According to r2SCAN on r2SCAN+rVV10 geometries, the reaction Si-O + HF → Si-F + H-O of one molecule with one Si-O bond in amorphous organosilicate dielectric (SiCOH) averaging 0.67 methyl groups per silicon atom (simulated as Si₂₇C₁₈O₄₅H₅₄) (for one representative 1.61 Å Si–O bond, attacked Si coordinated by 4 O, leaving O by 2 Si, Si–O–Si angle 145°) (remark: not checked against measurements; the glass is a bond-switching model) has a reactant complex energy with respect to the isolated molecule and the empty glass of -0.38 eV.

According to rev-vdW-DF2 on r2SCAN+rVV10 geometries, the reaction Si-C + CH3OH → Si-OCH3 + H-C of one molecule with one Si-C bond in a-SiCN:H (39 at.% H, Si₃₆N₂₂C₂₈H₅₄) (at one 1.89 Å Si–C bond selected for a low-energy product, attacked Si coordinated by 1 H, 1 N and 2 C, leaving C by 1 H and 3 Si at 90°, 110° and 146° to that bond) (remark: not checked against measurements; the glass is a bond-switching model) has a reactant complex energy with respect to the isolated molecule and the empty glass of -0.58 eV.